formula  symmetry  system  functional  result
BaCaAgAu₂  I4̄m2  -  DFT (r2SCAN)  E_f -0.6 eV atom⁻¹
MgRhN  P4₂/mmc  -  DFT (r2SCAN)  V/N 13 A^3/atom
CdLaLuSiO6  R3  -  DD-r2SCANH  calculated bandgap energy 6.1 eV
Fr₂MnI₂Cl₄  I4/mmm  -1% biaxial strain in the (001) plane  r2SCAN+rVV10  net magnetic moment μ 0.3 μ_B/atom